DFT (r2SCAN) gives Rh3IrGe4 (Pm) a lattice parameter a of 5.644 angstrom, a lattice parameter b of 3.375 angstrom and a cell length c of 6.391 angstrom. r2SCAN+rVV10 predicts that a neutral Ge vacancy in SrNiSn2Ge (I4mm) (25-atom cell) has a near-Fermi-level density of states (DOS, window half-width ≈ 0.4 eV) of 0.363 states/eV per atom. DFT (PBEsol) gives the (110) face of SrSbO2Cl (P21/m) (thickness t = 10.5 Å) an electron affinity of 2.82 eV. DFT (PBEsol) predicts that Na4Zn2TiSnS2Se6 (Cm) has an E_mix (ref. Na2ZnSnSSe3 and Na2ZnTiSSe3, both Cm) of 0.256 meV atom⁻¹. r2SCAN+rVV10 gives Pb on the Al site in Rh3Al (I4/mmm) (1-in-8 replacement) a substitution energy E_sub of 2.32 eV. WC gives Cu2TeSe3 (Cc) a me* of 0.47 m_e. hybrid DFT (HSE06) gives the (010) face of MgCd5Te6 (Cm) (thickness t = 13.7 Å) a calculated smallest direct gap of 2.204 eV. HSEsol predicts that the (11-20) face of CaMg2AsSb (P3m1) (thickness t = 13.5 Å) has an electron affinity of 3.06 eV.